DFT results

ScRuIn, (10-10) film, film thickness ~11 Å, plane indexed on the ordered lattice, Ge replacing the outermost In atoms by optB88-vdW => E_vac − EF 4.45 eV
MgYAu2Zn2 (P-3m1, #164), (11-20) face, film 4.4 angstroms in thickness by HSEsol => E_vac − EF 4.12 eV
Sr2GaSbP (P2_1/m, #11), (010) face, film 6.6 angstroms in thickness by r²SCAN+SOC => E_vac − EF 3.60 eV
Y5AgIn4 (P4/mmm, #123), (110) face, film 10.0 angstroms in thickness by BLYP => E_vac − EF 2.55 eV
Sr2Ga2Al (C2/m), (010) surface, 9.2 Å film by SOGGA => E_vac − EF 3.13 eV
SnAs, (100) film, ≈8-Å-thick layer by LDA => E_vac − EF 4.74 eV
ZrMnGe2 (P4/nmm), (100) surface, 11.2 Å film by LDA => E_vac − EF 4.30 eV
TaNi3 (R-3m, #166), (0001) face, film 19.2 angstroms in thickness by r2SCAN => E_vac − EF 5.05 eV
TeSe (P2_12_12_1, #19), (010) face, film 13.1 angstroms in thickness by HSEsol (remark: doubtful: this k-mesh is coarse for a metal) => E_vac − EF 5.19 eV
Mg2PdSn2 (I41/amd), (001) surface, 9.8 Å film by HSE06 (remark: doubtful) => E_vac − EF 4.01 eV
RbCrI3 (C2/m, #12), (100) face, film 6.8 angstroms in thickness by r2SCAN (remark: doubtful: the cell's symmetry or starting geometry may have kept it from a lower structure) => E_vac − EF 3.79 eV
Mn2Fe4Co (R3m), (11-20) surface, 4.9 Å film by PBEsol (remark: doubtful) => E_vac − EF 4.17 eV